Crystal & Case & Functional & Remark & AR_↑ [fΩ m²] & Specific resistance of the spin-down channel [fΩ m²] \\
\hline
Ru-site Mn in the Σ5 (310)/[001] symmetric tilt GB of RuAl with the CsCl structure & areal solute density 3.55 atoms/nm² & LDA + Landauer transport & the same calculation in r2SCAN missed its lab check on pure metals' clean boundaries; what a magnetic solute adds depends strongly on the functional; may not be converged & 4.15 & 4.57 \\
Co at the Σ5 (310)[001] symmetric tilt grain boundary in fcc Cu & substituting for Cu, 1.24 solute atoms per nm² & r²SCAN + Landauer transport & this method missed its lab check on pure metals' clean boundaries; the functionals differ widely on the added resistance; what a magnetic solute adds depends strongly on the functional; may not be converged & 0.297 & 0.307 \\